| crystal | symmetry | method | states at the Fermi level [per eV per atom] |
|---|---|---|---|
| NiPtZn2 | Pmmn | r²SCAN | 0.34 |
| Ca2Pt7Si12 | P-3 | r²SCAN | 0.26 |
| Rh4SiP | R-3m | r²SCAN | 0.44 |
| NbV2Ir3 | P4/mmm | r²SCAN | 0.78 |
| CaPt3 | R-3m | r²SCAN | 0.52 |
| Sr2ZnGa4Al3 | P-4m2 | r²SCAN | 0.20 |
| Sr2PdAg3Ga4 | P-4m2 | r²SCAN | 0.50 |
| BaPt5Ge3 | Cmcm | r²SCAN | 0.38 |